Q: What does HSE06 give for Ca4MgO5 [C2/m, no. 12]?
A: The calculated minimum direct energy gap is 6.00 eV.

Q: What does HSE06 give for Rb2P2S6 [Immm]?
A: The calculated minimum direct energy gap is 2.84 eV.